alpha-alumina, substitutional Li on the Al site (Li_Al), N_defect = 1e20 cm^-3, charge state -2, free-carrier scattering omitted
functional: HSE06 (partly with r2SCAN force constants) + T-matrix and Boltzmann transport
remark: the same calculation in r2SCAN missed its lab check on dopants that give free carriers; the defect's scattering is probably a little low
average inverse phonon lifetime due to defects at 2 THz: 0.32 ns⁻¹
average inverse phonon lifetime due to defects at 3 THz: 1.4 ns⁻¹
average inverse phonon lifetime due to defects at 4 THz: 4.0 ns⁻¹
average inverse phonon lifetime due to defects at 6 THz: 26 ns⁻¹
average inverse phonon lifetime due to defects at 8 THz: 73 ns⁻¹
average inverse phonon lifetime due to defects at 12 THz: 140 ns⁻¹

monoclinic hafnium oxide, substitutional Si on the Hf site (Si_Hf)
functional: G0W0 from r2SCAN + r2SCAN relaxation energies
remark: the carriers may be the host's own; a charge may not be stable; the host's gap may be too narrow; the carriers probably lie mostly on the host's atoms; not converged with the cell's size; not checked against measurements
charge-state transition level (4+/3+) referenced to the VBM: 0.82 eV

gas-phase abstraction pathway from SiH2I2 + H to SiHI2 + H2
functional: CCSD(T)//ωB97X-D3(BJ)
298 K reaction enthalpy: -69.0 kJ/mol

adsorbed Al(CH3)Cl2 on Ru(0001)
functional: rev-vdW-DF2
remark: this method missed its lab check; a bond is so stretched that an adsorbate may be little more than its pieces; some starts fell apart, so it may be short-lived
adsorbate binding energy (negative = attractive): -2.48 eV
formation energy referenced to solid Al and gas-phase CH4, HCl and H2: -4.01 eV

gas-phase reaction AlH2Cl → AlHCl + H
functional: a collision-limit estimate on PBE0-D3(BJ) with Lindemann falloff
remark: not checked against measurements
upper bound on the rate constant as log10(k/s⁻¹), 300 °C, 100 Pa N2: -17.9

gaseous GeH2I2, name: diiodogermane
functional: B2GP-PLYP-D3(BJ)//ωB97X-D3(BJ)
vertical IP: 9.34 eV

amorphous In-Ga-Zn oxide (In:Ga:Zn = 10:1:1), O atom (bonded to 4 In; 3.93 Å from the defect) at an O vacancy (charge 0; the missing O was bonded to 4 In; nearest metals In at 2.0 Å, In at 2.0 Å, In at 2.5 Å, In at 3.0 Å and Zn at 3.4 Å)
functional: LAK on r2SCAN geometries
remark: such values missed their lab check; a learned potential made the glass; it may ionize in a larger cell
NQCC C_Q for ¹⁷O: -1.95 MHz

an O vacancy near the interface of amorphous Al2O3 on amorphous InGa3Zn2O8, 6.7 Å into the amorphous InGa3Zn2O8 from interface 2, total charge +2, reaction: H in the O vacancy + H on a nearby anion → the vacancy + H2
functional: HISS
remark: one path at one site in one model; not checked against measurements
ETS − EFS: 0.29 eV

substitutional N at the O site in a-InGaZnO with In:Ga:Zn = 3:1:1, oxygen position formerly bound to gallium (1.83 Å) and indium (2.07, 2.20 Å), electron chemical potential at the CBM, atomic references ½N2 and ½O2
functional: r²SCAN
remark: a learned potential made the glass; not checked against measurements, and a related check on crystals missed; one site in one model; in a larger cell the conduction band may take its electrons
defect formation energy, q = -1: 4.56 eV

gallium arsenide, vacancy-H pair (V_Ga–H_i), charge 0, spin 1, about Cs symmetry, nucleus: As with 4 Ga at 2.45 to 2.47 Å, 4.04 Å from the atom with the most spin, mean of 2 alike
functional: PBEsol on HSE06 geometries
remark: the ground state is unsure; not a gapped ground state in this method; the isotropic part lacks core polarization; in a test radical the isotropic part was over 25% off the all-electron value
isotropic hyperfine coupling to arsenic-75: 5.48 MHz
⁷⁵As anisotropic HFCC (A∥ − A_iso)/2: 7.23 MHz

polar orthorhombic Pca2_1 phase of HfO2 with 12.5% of its cations replaced by Al clustered on neighbouring sites and 3.12% of its O sites vacant for charge compensation, unstressed, Hf28Al4O62 simulation cell, uniform polarization switching through a tetragonal intermediate structure
functional: r2SCAN+rVV10
remark: this method missed its lab check; the tetragonal structure is distorted; real films switch at far lower fields
intrinsic coercive field from the maximum slope of the switching path, forward: 30.9 MV/cm
homogeneous-switching coercive field from the path's steepest slope, backward: 23.6 MV/cm

glassy InGaZnO4, In atom (bonded to 6 O at 2.04 to 2.44 Å), quenched, defect-free, sample ID 7
functional: HSE06 on r2SCAN geometries
remark: such values missed their lab check, which had only other elements; a learned potential made the glass
¹¹⁵In NMR quadrupolar coupling parameter C_Q: 212 MHz

second transition state in the aqueous cleavage of the Si-H bond of Si(OSiH3)3-H (a cluster model of silicon's native oxide) by water (helped by NH3), 3 further explicit waters, etchant at 1 mol/L, associative path; at this point: Si-H breaks and H transfer
functional: B3LYP-D4/C-PCM
interatomic distance r(Si-H) for the bond to the departing group: 1.936 angstrom
magnitude of the imaginary wavenumber: 967 cm-1

tetragonal BaTiO3 (P4mm), N on O's site, on the 2c site with 2 Ti neighbours at a mean 1.99 Å
functional: DD-RSH-CAM
remark: the perfect host is probably unstable at 0 K; a charge may not be stable; this method missed its lab check
charge-state transition level (4+/3+) referenced to the VBM: 1.72 eV
charge-state transition level (4+/3+) under the CBM: 2.63 eV
charge-state transition level (3+/2+) referenced to the VBM: 1.89 eV
charge-state transition level (3+/2+) under the CBM: 2.46 eV

the aqueous cleavage of the Si-Si bond of SiH(OSiH3)(SiH3)-SiH3 (a cluster model of silicon's native oxide) by water, 3 further explicit waters, in pure water, an alternative to the lowest path found, associative path
functional: PBE0-D3(BJ)/SMD//B3LYP-D4
remark: this method missed its lab check
largest free energy barrier at 25 °C measured from the reactants or any preceding minimum: 106.4 kJ/mol

loss of one H atom from adsorbed CH2NH to the surface, forming CHNH* and H*, on Si-terminated MoSi2(112) in the tetragonal phase
functional: RPBE//rev-vdW-DF2
barrier height from the adsorbed reactant to the transition state: 1.10 eV
transition-state energy referenced to the vapor-phase reactant: -0.02 eV

zinc blende SiGe (F-43m, no. 216), H-O pair (H_i–O_i), an ordered alloy, charge -1, Cs symmetry, local vibrational mode: the 7th highest of 8, in a phonon gap
functional: r²SCAN
remark: its lab check passed, but had no case like this
harmonic ¹⁶O → ¹⁸O isotope shift for the defect O atom: -5.0 cm-1
²⁸Si→³⁰Si isotope shift of the harmonic frequency for one Si atom 1.60 Å from the defect's H: -4.0 cm-1

O⁻ production by DEA to gas-phase CrOCl with CrCl as the neutral fragment
functional: r2SCAN-D4//ωB97X-D3(BJ)
remark: not checked against measurements
thermochemical threshold at 0 K: 3.74 eV

AlN (wurtzite), Be content 4.17% and Ge content 4.17% of cation sites, cell and ions relaxed to zero stress, single Al44Be2Ge2N48 SQS cell
functional: HSE
remark: not checked against measurements
a lattice parameter: 3.096 angstrom
c-axis length: 4.957 angstrom

aluminum nitride, substitutional As on the Al site (As_Al), charge -1, spin 1/2, about Cs symmetry, nucleus: Al with 4 N at 1.89 to 1.90 Å, 2.81 Å from the atom with the most spin, mean of 2 alike
functional: r2SCAN on HSE06 geometries
remark: this charge is never the stable one
quadrupole coupling constant CQ(²⁷Al): -1.65 MHz
Voronoi spin population of the atom: 0.038 electrons

CH3N on the Ru/Si-terminated CsCl-type RuSi(110) surface
functional: optB88-vdW//rev-vdW-DF2
remark: the same calculation in rev-vdW-DF2 missed its lab check
reaction energy to form it from the gases CH4, NH3 and H2: 0.54 eV

clean Si(001)-(2×1) with one Ga atom in the nearest equivalent top-layer site not bonded to the reaction site, reaction SiH4(g) → SiH3* + H* (dissociative adsorption) at the two atoms of one dimer (bare Si and bare Si), 2.36 nm² supercell
functional: RPBE//r2SCAN+rVV10
remark: not checked against measurements
adsorption energy before reaction (negative if bound): 0.15 eV
E_rxn (product vs. separated reactants): -1.70 eV

the reaction CO2* → CO* + O* on Al-terminated RuAl(100) precovered with 16.7 O per nm², 1.07 nm² cell
functional: RPBE//rev-vdW-DF2
remark: the layer has a lower arrangement that the search missed; the surface itself rearranges; the layer rearranges into a lower form than its reference; a reactant or product has no intact minimum
transition-state energy referenced to the vapor-phase reactant: -0.82 eV
transition-state energy relative to that on the clean surface, both referenced to the gas phase: -0.72 eV

CH3N(CH2)CHC(CH2)O* decomposition to CH3NCHC(CH2)O* + CH2* on an Ni-terminated δ-Ni2Si(100) slab with axes labelled so that b < a < c
functional: rev-vdW-DF2
length of the breaking N-C bond in the transition state: 1.98 angstrom
absolute value of the transition-state imaginary frequency, frozen slab: 414 cm-1
net atomic Bader charges summed over the adsorbate in the transition state: -1.43 e
zero-point energy correction to the forward activation energy: -0.09 eV